Computed values

W2N (I41/amd), randomly placed W vacancies, 3.1 per 100 lattice sites, or 5% of the W sites, atoms at rest, averaged over directions / LDA + Kubo-Greenwood on PBEsol geometries (remark: not checked against measurements) / residual resistivity 80.8 μΩ cm / residual resistivity per defect concentration 26 μΩ cm per % of sites
Al3Hf (I4/mmm), randomly placed Al vacancies, D022 structure, 6.2 per 100 lattice sites, or 8% of the Al sites, atoms at rest, averaged over directions / LDA + Kubo-Greenwood on PBEsol geometries (remark: not checked against measurements) / residual resistivity 110 μΩ cm / residual resistivity per defect concentration 18 μΩ cm per % of sites
nickel disilicide (Fm-3m), randomly distributed Si vacancies, 12.1 per 100 lattice sites, or 18% of the Si sites, atoms at rest, averaged over directions / LDA + Kubo-Greenwood on PBEsol geometries (remark: not checked against measurements; not fully relaxed) / residual resistivity 117 μΩ cm / residual resistivity per defect concentration 9.7 μΩ cm per % of sites
tantalum carbide (Fm-3m), random substitution of tantalum by aluminum, 12.0 per 100 lattice sites, or 24% of the Ta sites, atoms at rest, averaged over directions / PBEsol + Kubo-Greenwood (remark: not checked against measurements) / residual resistivity 48.6 μΩ cm / residual resistivity per defect concentration 4.0 μΩ cm per % of sites
ruthenium aluminide (Pm-3m), O atoms randomly occupying interstitial sites, 2.8 per 100 lattice sites, atoms at rest, averaged over directions / r2SCAN + Kubo-Greenwood on PBEsol geometries (remark: not checked against measurements) / residual resistivity 13.7 μΩ cm / residual resistivity per defect concentration 4.8 μΩ cm per % of sites
NiSi (Pnma), randomly placed Ni vacancies, 12.0 per 100 lattice sites, or 24% of the Ni sites, atoms at rest, averaged over directions / r2SCAN + Kubo-Greenwood on PBEsol geometries (remark: not checked against measurements; a cell changed shape, which a film might not allow) / residual resistivity 98.7 μΩ cm / residual resistivity per defect concentration 8.2 μΩ cm per % of sites
molybdenum disilicide (I4/mmm), anti-site disordering, long-range order parameter 0.50, where 1 is ordered and 0 random, atoms at rest, averaged over directions / LDA + Kubo-Greenwood on PBEsol geometries (remark: not checked against measurements; the true value may be far higher, owing to localization; the host has few or slow carriers, so it may be off severalfold; run without spin, though such a defect may be magnetic; the lattice partly rebuilt itself on relaxing; a cell changed shape, which a film might not allow) / residual resistivity 281 μΩ cm
Ru₂Al₃ (I4/mmm), randomly distributed Al vacancies, 3.0 per 100 lattice sites, or 5% of the Al sites, atoms at rest, averaged over directions / LDA + Kubo-Greenwood on PBEsol geometries (remark: not checked against measurements) / residual resistivity 49.1 μΩ cm / residual resistivity per defect concentration 16 μΩ cm per % of sites
Al3Nb (I4/mmm), antisite disorder, D022 structure, long-range order parameter 0.50, where 1 is ordered and 0 random, atoms at rest, averaged over directions / LDA + Kubo-Greenwood on PBEsol geometries (remark: not checked against measurements; unreliable and perhaps mostly an artifact, as the method gives even the perfect crystal a sizable resistivity; the host has few or slow carriers, so it may be off severalfold; a cell changed shape, which a film might not allow) / residual resistivity 159 μΩ cm
aluminum (Fm-3m), N atoms randomly occupying interstitial sites, 12.0 per 100 lattice sites, atoms at rest, averaged over directions / PBEsol + Kubo-Greenwood (remark: not checked against measurements) / residual resistivity 40.1 μΩ cm / residual resistivity per defect concentration 3.3 μΩ cm per % of sites
zirconium trialuminide (I4/mmm), O atoms randomly occupying interstitial sites, D023 structure, 2.9 per 100 lattice sites, atoms at rest, averaged over directions / LDA + Kubo-Greenwood on PBEsol geometries (remark: not checked against measurements) / residual resistivity 84.6 μΩ cm / residual resistivity per defect concentration 29 μΩ cm per % of sites
ZrSi2 (Cmcm), randomly placed Si vacancies, 11.8 per 100 lattice sites, or 18% of the Si sites, atoms at rest, averaged over directions / PBEsol + Kubo-Greenwood (remark: not checked against measurements) / residual resistivity 208 μΩ cm / residual resistivity per defect concentration 18 μΩ cm per % of sites